Simulation summary

Formula	Space group	Case	Theory	Result
NiTiSb	F-43m, #216	(110) slab, 12.5 Å thick	v2-sregTM	D(E) averaged from about 0.2 eV below to about 0.2 eV above EF 0.668 states/eV per atom
CoAg	P3m1	(11-20) surface, 8.1 Å film	GGA-PBEsol	D(E) averaged from about 0.2 eV below to about 0.2 eV above EF 0.756 states/eV per atom; spin polarization around the Fermi energy -46.42 %; max. atomic spin moment ms 1.870 Bohr magnetons